DFT results

| crystal | case | method | remark | activation barrier (from the adsorbed state) [eV] | transition-state energy (relative to the separated reactants) [eV] |
|---|---|---|---|---|---|
| amorphous SiO2 with 4.1 Si-CH3 per nm² | reaction HfCp(NMe2)3 → Hf(C5H5)(NMe2)2* + NMe2* (opening one of the surface's Si-O bonds; HfCp(NMe2)3 = (cyclopentadienyl)tris(dimethylamido)hafnium), 1.45 nm² cell | HSE06-D3(BJ)//r2SCAN+rVV10 | r2SCAN+rVV10 missed its lab check on barriers; an unconfirmed saddle; may include the release of crowding strain; one patch of a glass that a learned potential made; the slab may have a lower form | 1.16 | 0.26 |